Simulation summary

Formula, Symmetry, Method, Volume per atom [A^3/atom]
La4SeS3O4, Cm, DFT (PBEsol), 19.2